Simulation summary

Compound, Space group, Case, expt., Method, Remark, Work function [eV]
SrPd2Si2(100), I4/mmm, film thickness 6.4 Å, -, r²SCAN+SOC, -, 3.6
LaZnAsN(11-20), P63mc, film thickness 4.0 Å, -, DFT-PBEsol, -, 4.0
SrLa2Sn2(100), P4/mbm, film thickness 9.0 Å, -, DFT-PBEsol, -, 2.8
Mg5ZnGa6(001), Immm, film thickness 12.7 Å, -, DFT-PBEsol, doubtful, 3.9
MgIr2Sn2, -, "thin (10-10)-oriented layer, about 12 Å thick, orientation given in the ordered crystal's axes, with platinum in place of the outermost iridium", -, DFT-PBEsol, -, 4.7
VRh8, -, "thin (100)-oriented layer, t_film ≈ 8 Å, surface ∥ parent {110}_cubic", -, DFT-PBEsol, -, 4.6
FePt4Pd(110), P4/mmm, film thickness 5.8 Å, -, DFT-PBEsol, -, 5.4
AgSb2F12, P-1, "sheet, 2 layers", -, DFT (LDA), -, 9.8
Rb2LaOsO6(110), Fm-3m, film thickness 12.1 Å, -, hybrid DFT (HSE06), -, 3.7
VAu3(100), P4/nmm, film thickness 6.2 Å, -, hybrid DFT (HSE06), -, 4.6
Ni4Au2Si7, -, "thin (001)-oriented layer, around 8 Å in thickness", -, DFT-PBEsol, -, 5.0
NiAg8(110), I4/mmm, film thickness 6.0 Å, -, DFT-PBEsol, -, 4.5
Ir(0001), P63/mmc, film thickness 4.4 Å, "Ir (fcc, Fm-3m): work function = 5.03 eV (thermal work function)", hybrid DFT (HSE06), -, 5.5
ZrMo4, -, "(100) film, about 7 Å thick ({210} on the underlying cubic axes), with Cr for the outermost Mo", -, hybrid DFT (HSE06), -, 4.4
TaRu2In(110), Fm-3m, film thickness 4.5 Å, -, WC, -, 4.7
Sc2TeSe(11-20), R-3m, film thickness 13.8 Å, -, DFT (r2SCAN), -, 3.2
Au2Al(001), I41/amd, film thickness 17.1 Å, -, DFT (r2SCAN), -, 4.6
Ni2Sn3, -, "(0001) film, about 11 Å thick", -, DFT (r2SCAN), -, 4.0
Nb5Pd4Au(110), P4/mmm, film thickness 7.9 Å, -, hybrid DFT (HSE06), -, 4.2
Pd2AuZn6, P-62m, "(10-10) surface, 12.7 Å film", -, DFT (r2SCAN), -, 4.6
Ti2Mo6Al, C2/m, "(110) surface, 8.3 Å film", -, v2-sregTM, -, 4.1
Ti6Pb2O(10-10), P-3m1, film thickness 10.3 Å, -, vdW-DF2, -, 4.3
CrB-type LaGa(100), -, film thickness 8.9 Å, -, MS-PBEl, -, 2.7
KNa2Sb, -, "(110) film, about 8 Å thick", -, N12, -, 3.0
Sc3Se2S(100), Immm, film thickness 5.6 Å, -, DFT (LDA), -, 3.4
HfCo2Al5, I4/mmm, "(100) surface, 5.9 Å film", -, DFT (r2SCAN), -, 4.5
SrGa2Al, Pnma, "(001) surface, 5.7 Å film", -, WC, doubtful, 3.1
CoCu4Al5, C2/m, "(100) surface, 5.0 Å film", -, r²SCAN+rVV10, -, 4.0
V6Au(10-10), R-3, film thickness 9.7 Å, -, DFT-PBEsol, -, 4.4
Ta2N(11-20), P-31m, film thickness 5.3 Å, -, hybrid DFT (HSE06), -, 3.9
Rh4Al(110), I4/m, film thickness 16.9 Å, -, EV93, -, 4.1
MoIr5(110), C2/m, film thickness 10.4 Å, -, DFT (r2SCAN), -, 5.3